Formula, Symmetry, Case, Functional, Result
La5YO9, Cm, -3.6% biaxial strain in the (010) plane, PBEsol, longest distance from O to its first shell of neighbours 3.135 Å; strain normal to the (010) plane 3.784 %
TiGeSi₂O₈, "Immm, orthorhombic", -1% (100) biaxial strain, r2SCAN, longest distance from O to its first shell of neighbours 1.935 Å; strain normal to the (100) plane 0.648 %